According to DFT (r2SCAN), a randomly mixed alloy of Ti₅Se₂Te₂ (I4/m, #87) has a V/N of 20.9 A^3/atom.
According to r²SCAN+rVV10, a random alloy of Pt0.762Hf0.238Se2 (P-3m1) has a V/N of 22.9 A^3/atom.
At the r²SCAN+rVV10 level, tetragonal SmSbTe (P4/nmm, #129) shows a V/N of 28.8 A^3/atom.
At the DFT (r2SCAN) level, monoclinic Ba₈Rh₂Au₃ (C2/m, #12) shows a V/N of 42.6 A^3/atom.
According to r²SCAN+U, a randomly mixed alloy of CaAl₁.₂₅V₀.₇₅O₄ (Pnma, #62) has a V/N of 9.9 A^3/atom.
At the DFT (r2SCAN) level, a randomly mixed alloy of AuIn₁.₅₂₄Al₀.₄₇₆ (Fm3̄m, #225) shows a V/N of 22.2 A^3/atom.
According to r²SCAN+U, trigonal YCrTeO₆ (P3̄1c, #163) has a V/N of 12.3 A^3/atom.
At the DFT (r2SCAN) level, a randomly mixed alloy of Ni₀.₁₄₃Mg₁.₈₅₇Si (Fm3̄m, #225) shows a V/N of 20.5 A^3/atom.